Calculated properties

Sc₄Pt₃Ga (space group No. 166), In_Ga defect, 1 out of 4; BEEF-vdW; near-Fermi-level density of states (DOS, window half-width ≈ 0.4 eV): 0.680 states/eV per atom
ScRh₂Pt (space group No. 123), Ag_Rh defect, doped with 6.25% silver; OFR2; near-Fermi-level density of states (DOS, window half-width ≈ 0.4 eV): 0.873 states/eV per atom
Y₃ZnN (space group No. 62), Ga_Zn defect, 1 out of 8; HISS (remark: doubtful: the average over energy may be far from the value at the Fermi level itself, and can even change the other way); near-Fermi-level density of states (DOS, window half-width ≈ 0.4 eV): 0.205 states/eV per atom
Mo₃VS₆Se₂ (space group No. 156), neutral Oᵢ defect, 36-atom supercell; HSE06+D3(BJ) (remark: doubtful: the cells may differ in a second way, such as a distortion that only some of them made, so their differences needn't come from the stated change); near-Fermi-level density of states (DOS, window half-width ≈ 0.4 eV): 0.054 states/eV per atom; spin polarisation near the Fermi level: 24.95 %; net magnetic moment of the simulation cell (spin only): 3.129 μ_B; maximum spin magnetic moment on a single atom: 1.102 μ_B
Mg₂RhCoSb₂ (space group No. 15), Ir_Rh defect, 1 out of 4; HSE06; near-Fermi-level density of states (DOS, window half-width ≈ 0.4 eV): 0.273 states/eV per atom; spin polarisation near the Fermi level: -1.45 %; net magnetic moment of the simulation cell (spin only): 5.744 μ_B; maximum spin magnetic moment on a single atom: 1.839 μ_B
Fe₂NiP (space group No. 1), Os_Fe defect (next to 7 Fe, 3 Ni and 4 P), 1 out of 16; HSE12s; near-Fermi-level density of states (DOS, window half-width ≈ 0.4 eV): 0.260 states/eV per atom; spin polarisation near the Fermi level: -16.62 %; net magnetic moment of the simulation cell (spin only): 46.41 μ_B; maximum spin magnetic moment on a single atom: 3.294 μ_B
YNi3Si2 (space group P63/mmc); SCAN; near-Fermi-level density of states (DOS, window half-width ≈ 0.4 eV): 0.545 states/eV per atom
Zr₂Sn₆S₁₁BrTe₄ (space group No. 8); r²SCAN+SOC; near-Fermi-level density of states (DOS, window half-width ≈ 0.4 eV): 0.227 states/eV per atom
Pt₇Cu (space group No. 225), Sc_Cu defect, 1 out of 4; N12 (remark: doubtful); near-Fermi-level density of states (DOS, window half-width ≈ 0.4 eV): 1.102 states/eV per atom
TiMo₆Al (space group No. 12), neutral v_Mo defect (next to 3 Al, 10 Mo and 1 Ti), 24-atom supercell; LDA; near-Fermi-level density of states (DOS, window half-width ≈ 0.4 eV): 0.808 states/eV per atom
AgIn₂Ga₉ (space group No. 123), neutral v_In defect, 24-atom supercell; PBEsol; near-Fermi-level density of states (DOS, window half-width ≈ 0.4 eV): 0.405 states/eV per atom
Fe5Al2Si (space group Fmmm), neutral Si-on-Al antisite, 32-atom cell; r2SCAN (remark: doubtful: the average over energy may be far from the value at the Fermi level itself, and can even change the other way); near-Fermi-level density of states (DOS, window half-width ≈ 0.4 eV): 0.538 states/eV per atom
CaCuAsF (space group No. 129); r²SCAN+SOC; near-Fermi-level density of states (DOS, window half-width ≈ 0.4 eV): 0.374 states/eV per atom
RhPd₄ (space group No. 12); HISS (remark: doubtful: a missing or small moment may come from starting with too little spin, or none); near-Fermi-level density of states (DOS, window half-width ≈ 0.4 eV): 1.012 states/eV per atom
ordered Hf₁.₅Zr₀.₅WSi₃C₆ (space group No. 157); PBEsol; near-Fermi-level density of states (DOS, window half-width ≈ 0.4 eV): 0.261 states/eV per atom; formation energy referenced to the P3m1 phases of HfZrSi₂C₄ and HfWSi₂C₄: -10.93 meV per atom
BaScSi (space group No. 129), Sb_Si defect, 1 out of 8; mBEEF; near-Fermi-level density of states (DOS, window half-width ≈ 0.4 eV): 0.815 states/eV per atom
Sr₃Mn₂NiO₉ (space group No. 164); HSE06; near-Fermi-level density of states (DOS, window half-width ≈ 0.4 eV): 0.200 states/eV per atom; spin polarisation near the Fermi level: -1.88 %; maximum spin magnetic moment on a single atom: 2.784 μ_B
VCuAl (space group No. 129); r2SCAN; near-Fermi-level density of states (DOS, window half-width ≈ 0.4 eV): 0.539 states/eV per atom
WFe₃Si₂ (space group No. 123); GAM; near-Fermi-level density of states (DOS, window half-width ≈ 0.4 eV): 0.629 states/eV per atom
NaTi5Se8 (space group C2/m), neutral Se interstitial, 28-atom cell; HSEsol; near-Fermi-level density of states (DOS, window half-width ≈ 0.4 eV): 0.374 states/eV per atom
ordered RuNi₃Si₁.₅Ge₀.₅ (space group No. 6); PBEsol; near-Fermi-level density of states (DOS, window half-width ≈ 0.4 eV): 0.608 states/eV per atom; formation energy referenced to the Pmc21 phases of RuNi₃Ge₂ and RuNi₃Si₂: -5.274 meV per atom
AlB2-type ScB₂ (space group No. 191), Sn_Sc defect, 1 out of 8; r²SCAN+SOC; near-Fermi-level density of states (DOS, window half-width ≈ 0.4 eV): 0.287 states/eV per atom
CrNi₆Sn (space group No. 123), Ti_Cr defect, 1 out of 4; PBEsol; near-Fermi-level density of states (DOS, window half-width ≈ 0.4 eV): 0.907 states/eV per atom; spin polarisation near the Fermi level: 35.22 %; net magnetic moment of the simulation cell (spin only): 5.306 μ_B; maximum spin magnetic moment on a single atom: 1.644 μ_B
CoIrGe₂ (space group No. 4); SG4; near-Fermi-level density of states (DOS, window half-width ≈ 0.4 eV): 0.531 states/eV per atom
WAlO₄ (space group No. 65), Na_W defect, 1 out of 4; r2SCAN; near-Fermi-level density of states (DOS, window half-width ≈ 0.4 eV): 0.125 states/eV per atom
Pt₃Cu₂ (space group No. 83), neutral v_Pt defect (next to 6 Cu and 6 Pt), 30-atom supercell; AM05; near-Fermi-level density of states (DOS, window half-width ≈ 0.4 eV): 0.947 states/eV per atom
Ca₃Mg₃In₂ (space group No. 189), neutral v_In defect, 24-atom supercell; MS0; near-Fermi-level density of states (DOS, window half-width ≈ 0.4 eV): 0.662 states/eV per atom
Zr₃Ta₃Al₂C₄ (space group No. 156), neutral v_Zr defect (site 1 of 3), 36-atom supercell; OFR2; near-Fermi-level density of states (DOS, window half-width ≈ 0.4 eV): 0.324 states/eV per atom
TiNbMo₂Al₁₂ (space group No. 139), neutral Nb_Al defect (next to 8 Al, 2 Mo, 1 Nb and 1 Ti), 32-atom supercell; PBEsol; near-Fermi-level density of states (DOS, window half-width ≈ 0.4 eV): 0.416 states/eV per atom
CaTiSb₂ (space group No. 160), Ag_Ca defect, 1 out of 7; HSE06; near-Fermi-level density of states (DOS, window half-width ≈ 0.4 eV): 0.271 states/eV per atom
YRu₂Ga₂C (space group No. 123), Cu_Ru defect, 1 out of 8; HSE06; near-Fermi-level density of states (DOS, window half-width ≈ 0.4 eV): 0.327 states/eV per atom
Sc₂Pt₉Zn (space group No. 123), neutral v_Pt defect (site 4 of 4), 24-atom supercell; HSE06; near-Fermi-level density of states (DOS, window half-width ≈ 0.4 eV): 0.520 states/eV per atom